Calculated properties

Q: What does PBEsol give for the (010) surface of Ta2O5 (Cmmm) (19.7 Å film)?
A: The computed E_gap is 0.87 eV.
In the lab, Ta2O5 (phase not stated) shows a band gap of 4.0 eV (n-type).

Task: estimate the AM05 result for a (110)-oriented surface of tetragonal Zr2CN (P4/mmm) (11.6 Å film).
Answer: computed E_gap 0.00 eV